Within r2SCAN + one-dimensional multiphonon theory with HSE06 coupling, N on O's site next to a vacancy of O in beta-Ga2O3 (C2/m) (on the O site with 4 Ga neighbours at a mean 2.01 Å and the O site with 3 Ga neighbours at a mean 1.87 Å, net spin 1 μB at charge +2 and 0 μB at charge +1, in a metastable form at charge +1) (remark: other routes probably dominate; such values missed their lab check badly, and real capture can be far faster) is found to have an electron capture cross section by direct multiphonon emission at room temperature for the defect in charge state +2 of 1.3e-15 cm².
Within HISS + one-dimensional multiphonon theory with HSE06 coupling, hydrogen at an interstitial site complexed with gallium-site silicon in wurtzite gallium mononitride (net spin 1 μB at charge +1 and 0 μB at charge 0) (remark: one charge is never the lowest (negative U); the pair isn't bound at some charges; such values missed their lab check badly, and real capture can be far faster) is found to have an electron capture cross section by direct multiphonon emission at room temperature for the defect in charge state +1 of 6.3e-15 cm² and a direct MPE hole capture cross section at room temperature (initial charge 0) of 2e-15 cm².
Within DD-r2SCAN + one-dimensional multiphonon theory with HSE06 coupling, aluminum-site iron in w-aluminium nitride (net spin 4 μB at charge +1 and 5 μB at charge 0) (remark: from an extrapolated curve; near or past the s-wave limit, so it only shows fast capture; such values missed their lab check badly, and real capture can be far faster) is found to have a direct MPE hole capture cross section at room temperature (initial charge 0) of 3.5e-14 cm².
Within HISS + one-dimensional multiphonon theory with HSE06 coupling, a vacant titanium site in anatase (titanium(IV) oxide) (net spin 2 μB at charge 0 and 1 μB at charge -1, in a metastable form at charge -1) (remark: one charge is never the lowest (negative U); such values missed their lab check badly, and real capture can be far faster) is found to have an electron capture cross section by direct multiphonon emission at room temperature for the defect in charge state 0 of 9.1e-16 cm².
Hydrogen at an interstitial site complexed with arsenic-site sulfur in cubic gallium monoarsenide (net spin 0 μB at charge +2 and 1 μB at charge +1, in a metastable form at charge +2) was studied in DD-r2SCAN + one-dimensional multiphonon theory with HSE06 coupling (remark: one charge is never the lowest (negative U); the pair isn't bound at some charges; the carrier changes its orbital on the way; depends on where the coupling is taken; such values missed their lab check badly, and real capture can be far faster), where its direct MPE hole capture cross section at room temperature (initial charge +1) equals 4.7e-17 cm².
Within HSE06 + one-dimensional multiphonon theory, hafnium-site gold in hafnium zirconate (Pc) (net spin 0 μB at charge -3 and 1 μB at charge -4) (remark: it has rearranged away from the named sites; one charge is never the lowest (negative U); the repulsion is overstated; such values missed their lab check badly, and real capture can be far faster) is found to have an electron capture cross section by direct multiphonon emission at room temperature for the defect in charge state -3 of 2.5e-23 cm², an electron capture cross section by direct multiphonon emission at 450 K for the defect in charge state -3 of 2.1e-21 cm², a direct multiphonon rate coefficient for electron capture at room temperature into the defect with initial charge q = -3 of 2.1e-16 cm³/s and an activation energy of the electron capture cross-section near 300 K, charge state -3 of 0.33 eV.
Within r2SCAN + one-dimensional multiphonon theory with HSE06 coupling, indium-site cobalt in cubic diindium trioxide (on the In site with 6 O neighbours at a mean 2.18 Å, net spin 4 μB at charge 0 and 3 μB at charge -1) (remark: the spin is unsure; a lower electronic state was found; the carrier changes its orbital on the way; a real capture probably passes through an excited state; one charge would lose its carrier to a band; the host also self-traps holes; from an extrapolated curve; other routes probably dominate; such values missed their lab check badly, and real capture can be far faster) is found to have a direct MPE hole capture cross section at room temperature (initial charge -1) of 1.5e-16 cm².
Within DD-r2SCAN + one-dimensional multiphonon theory with HSE06 coupling, oxygen-site carbon in hafnium(IV) oxide (Pca2_1) (on the O site with 4 Hf neighbours at a mean 2.18 Å, net spin 0 μB at charge +4 and 1 μB at charge +3, in a metastable form at charge +3) (remark: it has rearranged away from the named sites; from an extrapolated curve; near or past the s-wave limit, so it only shows fast capture; such values missed their lab check badly, and real capture can be far faster) is found to have an electron capture cross section by direct multiphonon emission at room temperature for the defect in charge state +4 of 1.6e-14 cm².
Fluorine at an interstitial site complexed with a vacant silicon site in 4H-carborundum (on the quasi-cubic site of Si, net spin 1 μB at charge -2 and 0 μB at charge -3) was studied in HISS + one-dimensional multiphonon theory with HSE06 coupling (remark: such values missed their lab check badly, and real capture can be far faster), where its electron capture cross section by direct multiphonon emission at room temperature for the defect in charge state -2 equals 3.5e-19 cm².